First-principles data

* (112)-oriented NbCs2I4F2 surface in I4/mmm: r²SCAN+rVV10 surface energy 0.15 J/m²